Simulation summary

Crystal; Symmetry; Theory; Energy of mixing from RbCdCl3 and KCdCl3 in the Pm-3m structure [meV/atom]
RbKCd2Cl6; P4/mmm; MACE-MPA-0 (machine-learned potential); -0.242